Within r²SCAN+rVV10, a shorted FeCAP made of (001)-oriented Pca21 Hf0.5Zr0.5O2 and Au(111) electrodes (8 cation planes thick, ordered alloy, fcc Au strained to fit the film, abrupt single-domain model, polarization counted from cubic fluorite, polarized from bottom to top, with one O moved from the film's outermost layer into the electrode at the top interface, one per 79 Å², neutral cell, planes counted from the interface that the polarization points away from) (remark: not checked against measurements; an electrode reconstructed; the defect may be spread over several sites) is found to have a DOS at the Fermi level in cation layer 7 of 0.0035 per eV per cation and a DOS at the Fermi level in cation layer 8 of 0.051 per eV per cation.

Within r²SCAN+rVV10, (0001)-oriented wurtzite Al0.67Sc0.33N between short-circuited titanium-terminated TiN(111) electrodes (8 cation planes thick, ordered alloy with zigzag chains of the rarer cation, rock-salt TiN strained to fit the film, abrupt single-domain model, polarized from bottom to top, with one added H atom in the layer of cation plane 5 from the bottom, one per 55 Å², neutral cell, planes counted from the interface that the polarization points away from) (remark: not checked against measurements; the electrode is strained by up to 5.6%) is found to have a DOS at the Fermi level in cation layer 7 of 0.0049 per eV per cation and a DOS at the Fermi level in cation layer 8 of 0.016 per eV per cation.

a shorted capacitor of wurtzite Al0.86Sc0.14N (0001) between W-ended WN(0001) electrodes (8 cation planes thick, ordered alloy with zigzag chains of the rarer cation, NiAs-type WN strained to fit the film, abrupt single-domain model, planes counted from the interface that the polarization points away from) was studied in r²SCAN+rVV10 (remark: not checked against measurements), where its DOS at the Fermi level in cation layer 7 equals 0.0089 per eV per cation and its DOS at the Fermi level in cation layer 8 equals 0.036 per eV per cation.

a short-circuited oxide capacitor of tetragonal BaTiO3 (001) (P4mm) on SrRuO3(001) and under SrVO3(001), both electrodes with SrO termination (17 cation planes thick, ending in TiO2, cubic perovskite SrRuO3 and cubic perovskite SrVO3 strained to fit the film, abrupt single-domain model, polarized away from the top interface, planes counted from the interface that the polarization points away from) was studied in r²SCAN+rVV10 (remark: not checked against measurements), where its DOS at the Fermi level in cation layer 7 equals 1.3e-06 per eV per cation, its DOS at the Fermi level in cation layer 8 equals 2.3e-08 per eV per cation, its DOS at the Fermi level in cation layer 9 equals 1.6e-06 per eV per cation, its DOS at the Fermi level in cation layer 10 equals 1.1e-07 per eV per cation, its DOS at the Fermi level in cation layer 11 equals 2.2e-05 per eV per cation and its DOS at the Fermi level in cation layer 12 equals 1.6e-06 per eV per cation.

a shorted capacitor of polar (Pca21) HfO2 (001) between RhAl(110) electrodes (8 cation planes thick, CsCl-type RhAl strained to fit the film, abrupt single-domain model, polarization counted from cubic fluorite, polarized from bottom to top, with one O moved from the film's outermost layer into the electrode at the top interface, one per 79 Å², neutral cell, planes counted from the interface that the polarization points away from) was studied in r²SCAN+rVV10 (remark: not checked against measurements; an electrode reconstructed), where its DOS at the Fermi level in cation layer 7 equals 0.0042 per eV per cation and its DOS at the Fermi level in cation layer 8 equals 0.081 per eV per cation.